* shorted capacitor of wurtzite Al0.67Sc0.33N (0001) on Pt(111) and under Zr-ended ZrN(111), 8 cation planes thick, ordered alloy with zigzag chains of the rarer cation, fcc Pt and rock-salt ZrN strained to fit the film, abrupt single-domain model, polarized toward the top interface, planes counted from the interface that the polarization points away from: r2SCAN+rVV10 (remark: not checked against measurements) avg. cation Bader charge, cation plane no. 1 2.23 e, avg. cation Bader charge, cation plane no. 2 2.23 e, avg. cation Bader charge, cation plane no. 3 2.23 e, avg. cation Bader charge, cation plane no. 4 2.23 e, avg. cation Bader charge, cation plane no. 5 2.24 e, avg. cation Bader charge, cation plane no. 6 2.23 e
* polar o-phase (Pca21) Hf<sub>0.5</sub>Zr<sub>0.5</sub>O<sub>2</sub> (111) layer between two grounded Rh (111) contacts, 6 cation planes thick, ordered alloy, fcc Rh strained to fit the film, abrupt single-domain model, polarization counted from cubic fluorite, with 1/2 F added for each outermost cation at its top interface, polarized away from the top interface, planes counted from the interface that the polarization points away from: r2SCAN+rVV10 (remark: not checked against measurements) avg. cation Bader charge, cation plane no. 1 2.67 e, avg. cation Bader charge, cation plane no. 2 2.67 e, avg. cation Bader charge, cation plane no. 3 2.67 e, avg. cation Bader charge, cation plane no. 4 2.67 e, avg. cation Bader charge, cation plane no. 5 2.67 e, avg. cation Bader charge, cation plane no. 6 2.54 e
* polar o-phase (Pca21) Hf<sub>0.5</sub>Zr<sub>0.5</sub>O<sub>2</sub> (111) layer between two grounded Pt (111) contacts, 6 cation planes thick, ordered alloy, fcc Pt strained to fit the film, abrupt single-domain model, polarization counted from cubic fluorite, polarized from bottom to top, with one O vacancy just above cation plane 5 from the bottom (by its place in the cubic fluorite), on a site that is threefold in the bulk, one per 45 Å², neutral cell, planes counted from the interface that the polarization points away from: r2SCAN+rVV10 (remark: not checked against measurements; an electrode reconstructed; the vacancy moved to another sort of site, and these values are for that one) avg. cation Bader charge, cation plane no. 1 2.62 e, avg. cation Bader charge, cation plane no. 2 2.67 e, avg. cation Bader charge, cation plane no. 3 2.67 e, avg. cation Bader charge, cation plane no. 4 2.67 e, avg. cation Bader charge, cation plane no. 5 2.67 e, avg. cation Bader charge, cation plane no. 6 2.51 e
* a shorted capacitor of wurtzite Al0.86Sc0.14N (0001) between Rh(111) electrodes, 8 cation planes thick, ordered alloy with zigzag chains of the rarer cation, fcc Rh strained to fit the film, abrupt single-domain model, planes counted from the interface that the polarization points away from: r2SCAN+rVV10 (remark: not checked against measurements) avg. cation Bader charge, cation plane no. 1 2.31 e, avg. cation Bader charge, cation plane no. 2 2.32 e, avg. cation Bader charge, cation plane no. 3 2.32 e, avg. cation Bader charge, cation plane no. 4 2.32 e, avg. cation Bader charge, cation plane no. 5 2.32 e, avg. cation Bader charge, cation plane no. 6 2.32 e
* WSi<sub>2</sub>(110)/w-AlN(0001)/WSi<sub>2</sub>(110) heterostructure under short-circuit boundary conditions, 8 cation planes thick, tetragonal WSi2 strained to fit the film, abrupt single-domain model, polarized from bottom to top, with one N vacancy in the outermost layer at the top interface, one per 75 Å², neutral cell, planes counted from the interface that the polarization points away from: r2SCAN+rVV10 (remark: not checked against measurements; an electrode reconstructed) avg. cation Bader charge, cation plane no. 1 2.39 e, avg. cation Bader charge, cation plane no. 2 2.40 e, avg. cation Bader charge, cation plane no. 3 2.40 e, avg. cation Bader charge, cation plane no. 4 2.40 e, avg. cation Bader charge, cation plane no. 5 2.40 e, avg. cation Bader charge, cation plane no. 6 2.40 e
* slab of hexagonal wurtzite Al<sub>0.67</sub>Sc<sub>0.33</sub>N(0001) in contact on both sides with the (0001) surface of short-circuited ruthenium electrodes, 8 cation planes thick, ordered alloy with zigzag chains of the rarer cation, hcp Ru strained to fit the film, abrupt single-domain model, with 1/3 N removed for each outermost cation at its top interface, polarized toward the top interface, planes counted from the interface that the polarization points away from: r2SCAN+rVV10 (remark: not checked against measurements) avg. cation Bader charge, cation plane no. 1 2.20 e, avg. cation Bader charge, cation plane no. 2 2.23 e, avg. cation Bader charge, cation plane no. 3 2.23 e, avg. cation Bader charge, cation plane no. 4 2.23 e, avg. cation Bader charge, cation plane no. 5 2.23 e, avg. cation Bader charge, cation plane no. 6 2.23 e
* RuAl/Hf<sub>0.5</sub>Zr<sub>0.5</sub>O<sub>2</sub>/RuAl capacitor (polar Pca2_1 (001) film, (110) electrodes, short-circuited), 8 cation planes thick, ordered alloy, CsCl-type RuAl strained to fit the film, abrupt single-domain model, polarization counted from cubic fluorite, with 1/2 H added for each outermost cation at its top interface, polarized toward the top interface, planes counted from the interface that the polarization points away from: r2SCAN+rVV10 (remark: not checked against measurements) avg. cation Bader charge, cation plane no. 1 2.50 e, avg. cation Bader charge, cation plane no. 2 2.67 e, avg. cation Bader charge, cation plane no. 3 2.67 e, avg. cation Bader charge, cation plane no. 4 2.67 e, avg. cation Bader charge, cation plane no. 5 2.67 e, avg. cation Bader charge, cation plane no. 6 2.67 e
* shorted metal-ferroelectric-metal structure of Pca2_1 Hf<sub>0.5</sub>Zr<sub>0.5</sub>O<sub>2</sub>(001) with Ti-terminated TiN(111) as top and bottom electrodes, 8 cation planes thick, ordered alloy, rock-salt TiN strained to fit the film, abrupt single-domain model, polarization counted from cubic fluorite, with Mo in place of the metal of the electrode's first plane at its top interface, polarized away from the top interface, planes counted from the interface that the polarization points away from: r2SCAN+rVV10 (remark: not checked against measurements; the film became distorted at an interface) avg. cation Bader charge, cation plane no. 1 2.38 e, avg. cation Bader charge, cation plane no. 2 2.67 e, avg. cation Bader charge, cation plane no. 3 2.67 e, avg. cation Bader charge, cation plane no. 4 2.67 e, avg. cation Bader charge, cation plane no. 5 2.67 e, avg. cation Bader charge, cation plane no. 6 2.64 e
* polar Pca2_1 Hf<sub>0.5</sub>Zr<sub>0.5</sub>O<sub>2</sub>(001) slab between the (110) faces of two molybdenum electrodes shorted together, 8 cation planes thick, ordered alloy, bcc Mo strained to fit the film, abrupt single-domain model, polarization counted from cubic fluorite, with Zn in place of all the outermost cations and 1 O removed for each outermost cation at its top interface, polarized toward the top interface, planes counted from the interface that the polarization points away from: r2SCAN+rVV10 (remark: not checked against measurements; the film became distorted at an interface) avg. cation Bader charge, cation plane no. 1 2.45 e, avg. cation Bader charge, cation plane no. 2 2.67 e, avg. cation Bader charge, cation plane no. 3 2.68 e, avg. cation Bader charge, cation plane no. 4 2.68 e, avg. cation Bader charge, cation plane no. 5 2.68 e, avg. cation Bader charge, cation plane no. 6 2.67 e
* a shorted capacitor of wurtzite ZnO (0001) between N-ended VN(111) electrodes, 8 cation planes thick, rock-salt VN strained to fit the film, abrupt single-domain model, planes counted from the interface that the polarization points away from: r2SCAN+rVV10 (remark: not checked against measurements; an electrode reconstructed) avg. cation Bader charge, cation plane no. 1 1.27 e, avg. cation Bader charge, cation plane no. 2 1.27 e, avg. cation Bader charge, cation plane no. 3 1.27 e, avg. cation Bader charge, cation plane no. 4 1.27 e, avg. cation Bader charge, cation plane no. 5 1.27 e, avg. cation Bader charge, cation plane no. 6 1.27 e
* wurtzite-type Al<sub>0.67</sub>Sc<sub>0.33</sub>N(0001) capacitor with Ti-terminated TiN(111) electrodes at zero bias, 8 cation planes thick, ordered alloy with zigzag chains of the rarer cation, rock-salt TiN strained to fit the film, abrupt single-domain model, polarized from bottom to top, with one N moved from the film's outermost layer into the electrode at the bottom interface, one per 55 Å², neutral cell, planes counted from the interface that the polarization points away from: r2SCAN+rVV10 (remark: not checked against measurements; the electrode is strained by up to 5.6%) avg. cation Bader charge, cation plane no. 1 1.80 e, avg. cation Bader charge, cation plane no. 2 2.22 e, avg. cation Bader charge, cation plane no. 3 2.23 e, avg. cation Bader charge, cation plane no. 4 2.23 e, avg. cation Bader charge, cation plane no. 5 2.23 e, avg. cation Bader charge, cation plane no. 6 2.23 e
* a shorted capacitor of polar (Pca21) Hf0.5Zr0.5O2 (001) between Ta-ended TaN(111) electrodes, 8 cation planes thick, ordered alloy, rock-salt TaN strained to fit the film, abrupt single-domain model, polarization counted from cubic fluorite, with 1/2 H added for each outermost cation at its top interface, polarized away from the top interface, planes counted from the interface that the polarization points away from: r2SCAN+rVV10 (remark: not checked against measurements) avg. cation Bader charge, cation plane no. 1 2.41 e, avg. cation Bader charge, cation plane no. 2 2.66 e, avg. cation Bader charge, cation plane no. 3 2.67 e, avg. cation Bader charge, cation plane no. 4 2.67 e, avg. cation Bader charge, cation plane no. 5 2.67 e, avg. cation Bader charge, cation plane no. 6 2.67 e
* short-circuited CoSi<sub>2</sub>/o-Hf<sub>0.5</sub>Zr<sub>0.5</sub>O<sub>2</sub>/CoSi<sub>2</sub> heterostructure (polar Pca2_1 phase, Si-terminated electrodes, all layers (001)-oriented), 8 cation planes thick, ordered alloy, fluorite-type CoSi2 strained to fit the film, abrupt single-domain model, polarization counted from cubic fluorite, with 1/2 O added and 1/2 H added for each outermost cation at its top interface, polarized toward the top interface, planes counted from the interface that the polarization points away from: r2SCAN+rVV10 (remark: not checked against measurements; the electrode is strained by up to 5.1%; an electrode reconstructed) avg. cation Bader charge, cation plane no. 1 2.57 e, avg. cation Bader charge, cation plane no. 2 2.67 e, avg. cation Bader charge, cation plane no. 3 2.67 e, avg. cation Bader charge, cation plane no. 4 2.67 e, avg. cation Bader charge, cation plane no. 5 2.67 e, avg. cation Bader charge, cation plane no. 6 2.67 e
* short-circuited Mo(110)/wurtzite Al<sub>0.67</sub>Sc<sub>0.33</sub>N(0001)/Mo(110) capacitor, 8 cation planes thick, ordered alloy with zigzag chains of the rarer cation, bcc Mo strained to fit the film, single domain, with Ti in place of the metal of the electrode's first plane at its top interface, polarized away from the top interface, planes counted from the interface that the polarization points away from: r2SCAN+rVV10 (remark: not checked against measurements) avg. cation Bader charge, cation plane no. 1 2.15 e, avg. cation Bader charge, cation plane no. 2 2.22 e, avg. cation Bader charge, cation plane no. 3 2.23 e, avg. cation Bader charge, cation plane no. 4 2.22 e, avg. cation Bader charge, cation plane no. 5 2.22 e, avg. cation Bader charge, cation plane no. 6 2.22 e
* t-HfO<sub>2</sub>(100) (space group P42/nmc) between Ta-terminated TaN(111) electrodes in short circuit, 8 cation planes thick, clamped to the polar phase's lattice, pseudocubic indices, fourfold axis in the plane along the polar phase's long axis, rock-salt TaN strained to fit the film, abrupt single-domain model, planes counted from an interface, mean of both sides: r2SCAN+rVV10 (remark: not checked against measurements; an electrode reconstructed) avg. cation Bader charge, cation plane no. 1 2.10 e, avg. cation Bader charge, cation plane no. 2 2.65 e, avg. cation Bader charge, cation plane no. 3 2.66 e, avg. cation Bader charge, cation plane no. 4 2.66 e